Simulation summary

Calculations on a 2D form of IrO2 with DFT-PBE yield a workfunction of 6.56 eV.
Calculations on a 2D form of VHfS4 (+1% biaxial strain in its plane) with RPBE yield a workfunction of 6.04 eV.
With DFT (LDA), we obtain for a 2D form of ReWS4 (+2% uniaxial strain in its plane, at right angles to a shortest lattice vector) a workfunction of 4.68 eV.
With rSCAN, we obtain for a sheet of TiZrPTe2 (+2.4% uniaxial strain in its plane, at right angles to a shortest lattice vector) a workfunction of 5.18 eV.
With DFT-PBEsol, we obtain for a 2D form of Sn2VS6 (+2% biaxial strain in its plane) (remark: doubtful) a workfunction of 5.98 eV.
With DFT-PBE, we obtain for a 2D form of WNbSe3S (+3.2% biaxial strain in its plane) a workfunction of 5.53 eV.
Calculations on a 2D form of WSe2 (+3% uniaxial strain in its plane, at right angles to a shortest lattice vector) with DFT (LDA) yield a workfunction of 5.07 eV.
With PW91, we obtain for a 2D form of Ge2WCrTe6 (+1.2% biaxial strain in its plane) (remark: doubtful) a workfunction of 4.58 eV.
Calculations on a 2D form of MoZrS4 with DFT-PBE yield a workfunction of 6.13 eV.
With DFT-PBE, we obtain for a 2D form of FeI2 (+2% biaxial strain in its plane) (remark: not the ground state) a workfunction of 4.98 eV.
Calculations on a 2D form of TiSSe with DFT-PBEsol (remark: doubtful) yield a workfunction of 5.50 eV.
Calculations on a 2D form of TiZrHfSe6 (-1.2% biaxial strain in its plane) with DFT-PBEsol yield a workfunction of 5.34 eV.